First-principles data

MACE-MPA-0 (machine-learned potential) predicts that BiRuO$_{3}$ (R3c, #161) has a lowest zone-centre optic mode frequency (negative when imaginary) of 89.59 cm-1. DFT-LDA gives the (10$\bar{1}$0) CoNi$_{2}$Si$_{6}$ surface (P$\bar{3}$m1, #164) (9.8 Å film) an E$_{vac}$ − E$_{F}$ of 4.94 eV.